r2SCAN predicts that Ta solute atom at the [1-10]-axis Σ3 symmetric tilt CSL boundary on the (111) plane of bcc Mo (substituting on the most compressed Mo site, one solute atom per 0.69 nm²) (remark: this method missed its lab check) has a segregation energy from a substitutional site in bulk Mo (negative if bound) of 0.59 eV.
RPBE-D3//r2SCAN+rVV10 predicts that RuO$_{4}$ on hydroxylated α-Al$_{2}$O$_{3}$(0001) with 15.3 bridging OH per nm² (coverage 0.73 per nm², intact) (remark: not checked against measurements; the gap nearly closes, so it's sensitive to the cell and method) has an adsorption energy (negative if bound) of -0.64 eV.